When neutral interstitial carbon in Al₉CuMo₂ (space group P312) (36-atom cell, chemical potentials of the pure elements) is calculated with PBEsol, the formation energy is 0.97 eV.
We ran TM on a neutral carbon vacancy defect in CZr₂ (space group P-3m1) (C-rich environment, 27 atoms per supercell) (remark: doubtful: it includes the strain energy of another functional's geometry) and found that its formation energy is 2.73 eV.